| crystal | symmetry | system | functional | remark | result |
|---|---|---|---|---|---|
| VNi | #166 | - | HSE06 | - | near-Fermi-level density of states (DOS, window half-width ≈ 0.2 eV) 0.683 states/eV per atom; average Fermi velocity 4.721 10⁵ m/s |
| BaMg2Au3 | P4/mmm | - | r²SCAN | doubtful | near-Fermi-level density of states (DOS, window half-width ≈ 0.2 eV) 0.404 states/eV per atom |
| Bi2O2Te | I4/mmm | +1% uniaxial strain along [110], other dimensions held | PBEsol | - | near-Fermi-level density of states (DOS, window half-width ≈ 0.2 eV) 0.059 states/eV per atom; elastic strain energy 0.856 meV atom⁻¹; uniaxial stress (+ tensile, − compressive) 1.624 GPa |
| Hf₃NbCN₃ | #38 | - | WC | - | near-Fermi-level density of states (DOS, window half-width ≈ 0.2 eV) 0.299 states/eV per atom |
| Ti₂TaSiGe₅ | #5 | - | rev-vdW-DF2 | - | near-Fermi-level density of states (DOS, window half-width ≈ 0.2 eV) 0.328 states/eV per atom |
| ordered SrRhGe₀.₅Si₀.₅ | #99 | - | LDA | doubtful: it relaxed to a cell whose proportions differ from the given one's by over 8% | near-Fermi-level density of states (DOS, window half-width ≈ 0.2 eV) 0.545 states/eV per atom |
| vanadium(II) selenide (VSe) | #194 | (10-10)-plane biaxial strain: -2.4% | LDA | not the ground state | near-Fermi-level density of states (DOS, window half-width ≈ 0.2 eV) 1.044 states/eV per atom; average Fermi velocity 2.261 10⁵ m/s; spin polarization near EF 61.74 %; maximum local spin moment 2.603 μB |
| Zn₃Al₄Ga | #166 | - | PBEsol | - | near-Fermi-level density of states (DOS, window half-width ≈ 0.2 eV) 0.348 states/eV per atom |
| MgPd₄Pt₄ | #139 | in the unit cell of MgPd₄Au₄ | vdW-DF2 | - | near-Fermi-level density of states (DOS, window half-width ≈ 0.2 eV) 1.285 states/eV per atom |
| Sc4PtNi2Sn | R-3m | - | r²SCAN | - | near-Fermi-level density of states (DOS, window half-width ≈ 0.2 eV) 0.652 states/eV per atom; isotropic shear modulus μ (Hill approximation) 30.63 GPa; polycrystalline Young's modulus (Hill) 84.22 GPa; stiffness matrix element C11 152.5 GPa; stiffness matrix element C12 104.3 GPa; stiffness matrix element C13 80.69 GPa |
| WNi4Pd2Zn | P-4m2 | - | HSE06 | - | near-Fermi-level density of states (DOS, window half-width ≈ 0.2 eV) 0.161 states/eV per atom |
| Ag₈Zr | #139 | - | r²SCAN | - | near-Fermi-level density of states (DOS, window half-width ≈ 0.2 eV) 0.611 states/eV per atom |